Simulation summary

Task: estimate the r2SCAN+rVV10 result for the reaction O-Pd(acac)* + HCOOH → O-Pd(O2CH)* + Hacac (co-reactant's ligand exchange; following O-H* + Pd(acac)2 → O-Pd(acac)* + Hacac; the grafted Pd is bonded to one O and one OH of the surface) on α-cristobalite SiO2(101) surface with 4.9 single silanol groups/nm² (1.63 nm² supercell) (remark: charges from the smooth valence density).
Answer: q_Bader(reacting Pd) at the TS 0.99 e and q_Bader(reacting H) at the TS 0.67 e